First-principles data

According to PBEsol on HSE06 geometries, a pair made of hafnium at the lanthanum position and strontium at the lanthanum position in hexagonal La₂O₃ (charge +1, spin 1/2, about C1 symmetry, nucleus: La with 7 O at 2.34 to 2.80 Å, 2.8 Å from the atom with the most spin) (remark: a lower, rearranged state exists; the isotropic part lacks core polarization) has an A_iso(¹³⁹La) of -17.6 MHz and an anisotropic ¹³⁹La hyperfine coupling constant b (A∥ = a + 2b) of -1.16 MHz.
According to DD-PBE0 on HSE06 geometries, a pair made of gallium at the aluminum position and lanthanum at the aluminum position in corundum (Al₂O₃) (charge -1, spin 1/2, about C1 symmetry, nucleus: La with 10 O at 2.13 to 3.04 Å, part of the defect, 3.31 Å from the atom with the most spin) (remark: this charge is never the stable one; the isotropic part lacks core polarization) has an A_iso(¹³⁹La) of 10.1 MHz and an anisotropic ¹³⁹La hyperfine coupling constant b (A∥ = a + 2b) of 0.62 MHz.